Calculated properties

Q: What does DFT-HSE06 give for B19 IrW (-2.25% biaxial strain in the (010) plane) (remark: without LO-TO splitting)?
A: The ω_max(Γ) is 214 1/cm.

Q: What does DFT-PBEsol give for BaSiSr in P42/mmc?
A: The bulk modulus B is 25 GPa.

Task: estimate the HSE03 result for 4Hb-tantalum disulfide (-2.25% biaxial strain in the (11-20) plane, other dimensions held).
Answer: density of electronic states g(E) within roughly 0.4 eV on either side of the Fermi level 0.439 states/eV per atom

Q: What does DFT-r2SCAN give for Lu2Ti2O7 in C2/m (+3% uniaxial strain along [001]) (remark: without LO-TO splitting)?
A: The ω_max(Γ) is 846 1/cm.

Task: estimate the DFT-r2SCAN result for AgAsBi2S2 in I-4m2 (at 1 GPa) (remark: without LO-TO splitting).
Answer: ω_max(Γ) 237 1/cm

Q: What does DFT-r2SCAN give for C3N4Si in Pm?
A: The low-frequency dielectric constant is 7.5.

Q: What does DFT-PBEsol give for MgNaO4Sb in I-4 (at 20 GPa) (remark: without LO-TO splitting)?
A: The ω_max(Γ) is 742 1/cm.

Task: estimate the DFT-PBEsol result for GeMo4Sn3 in P-43m.
Answer: magnetic moment 0.96 μ_B/atom

Q: What does MVS give for K2NaNbO4 in I-4?
A: The average electron effective mass is 0.66 m0.

Q: What does DFT-r2SCAN give for Ag2AuCu5 in Cmmm?
A: The calculated band gap Eg is 0.00 eV.

Task: estimate the DFT-PBEsol result for FrPtCl5F in Cm.
Answer: mean nearest-neighbour (NN) separation for fluorine 1.968 Å and mean nearest-neighbour (NN) separation for chlorine 2.291 Å

Q: What does DFT-PBEsol give for Ti2MnIr2CuGa2 in P-4m2?
A: The enthalpy of formation is -0.60 eV per atom.